Simulation summary

| Compound | Space group | Functional | Result | measured |
|---|---|---|---|---|
| Hf2VSe4Te2 | P3m1 | rVV10 | net magnetization 0.13 Bohr magnetons per atom | - |
| BaAgAsO₄ | Cmcm, no. 63 | r2SCAN | formation energy -1.76 eV per atom | - |
| Ta₄WC₂N₃ | P3m1, no. 156 | HSE06 | theoretical bandgap 0.00 eV | - |
| MgTe | P4₂/mnm, no. 136 | LDA | static k value 7.6 | MgTe (β, wurtzite, P63mc): static permittivity = 6.1 |